First-principles data

## La2OSe2 (Cmc21), (110) surface, 12.0 Å film
HISS results
ionization energy: 5.72 eV

## Hf2PdNi3Al2 (P3m1), (11-20) facet, 10.2 Å slab
DFT (PBEsol) results
density of states within about 0.2 eV of the Fermi level: 0.692 states/eV per atom

## HfTaS2Se2 (Cm)
r2SCAN+D3(BJ) results
density of states within about 0.4 eV of the Fermi level: 0.325 states/eV per atom

## NbSe2 (niobium diselenide) (P6_3/mmc), substitutional Y on the Nb site (site 2 of 2), site fraction 1/12
r2SCAN+D3(BJ)-ATM results
density of states within about 0.4 eV of the Fermi level: 0.572 states/eV per atom

## Pd7Au6Sn3 (P4/mmm), neutral Sn-on-Au antisite defect (site 3 of 3), 32 atoms per supercell, pure elements as reference
HSE06 hybrid DFT results
remark: doubtful: it includes the strain energy of another functional's geometry
formation energy: -0.02 eV

## SnSiGe2C4 (I212121)
HSE06 hybrid DFT results
density: 5.729 g/cm³
mean distance to the nearest neighbour: 1.959 Å
lattice constant a: 4.623 Å
lattice constant b: 4.634 Å
lattice constant c: 18.41 Å
mean distance from Si to its 4 nearest neighbours: 1.899 Å

## ScInSe2 (R3m)
HSE06 hybrid DFT results
calculated widest gap near the Fermi level: 0.517 eV
calculated gap between filled and empty levels: 0.517 eV

## cubic zinc peroxide, (001) facet, 4.9 Å slab
HSE06 hybrid DFT results
electron affinity: 2.35 eV

## InGa3Al2N6 (P2), neutral N vacancy (next to 1 Al, 2 Ga and 1 In), 24-atom cell
HSE06 hybrid DFT results
remark: doubtful
net spin moment of the cell: 0.500 μB
largest spin moment on one atom: 0.116 μB

## Ti3Zn (Pm-3m)
DFT-LDA results
calculated band gap: 0.00 eV

## Rh4CoNi4 (I4/mmm)
r2SCAN meta-GGA results
net magnetic moment: 0.90 μB/atom

## Na2InBiI6 (R3)
DFT (PBEsol) results
calculated widest gap near the Fermi level: 1.415 eV
calculated gap between filled and empty levels: 1.415 eV

## Nb8ReN9 (R3m), well-separated dopants
HSEsol results
remark: doubtful: it includes the strain energy of another functional's geometry
interaction energy of the pair (negative for attraction): 1.009 eV

## La3RhSe2, (001) film, about 9 Å thick (on the ordered crystal's own axes)
DFT-LDA results
density of states within about 0.2 eV of the Fermi level: 0.796 states/eV per atom

## SrZnAsF, (100)-oriented slab, about 8 Å thick, with antimony in place of the outermost arsenic
HSEsol results
ionization energy: 3.63 eV

## NiBiTe (Pmn2_1), substitutional Al on the Ni site, site fraction 1/8
DFT (PBEsol) results
substitution energy: 0.43 eV